Calculated properties

PBEsol predicts that the (100) surface of MgScGa (Pnma) (13.0 Å film) has a vacuum work function of 3.00 eV.
PET-OMat-S (machine-learned potential) predicts that palladium incorporated on the platinum sublattice (Pd$_{Pt}$) in Pt$_{3}$Sc$_{3}$Mg$_{2}$ (P6$_{3}$/mcm, No. 193) (1 in 12) has a substitutional energy of 0.75 eV.